According to r²SCAN, intermetallic Sc2MgRh (P4/mmm) has a ρλ along the worst axis of 17.3 ×10⁻¹⁶ Ω m².

At the r²SCAN level, the strontium gold silicide SrAu3Si2 (C2/m) shows a ρλ along the worst axis of 33.1 ×10⁻¹⁶ Ω m².

According to r²SCAN, the copper silicide Cu3Si (Pmmn) has a ρλ along the worst axis of 11.1 ×10⁻¹⁶ Ω m².

According to r²SCAN, Ca2Ir3Si5 (C2/c) has a ρλ along the worst axis of 67.6 ×10⁻¹⁶ Ω m².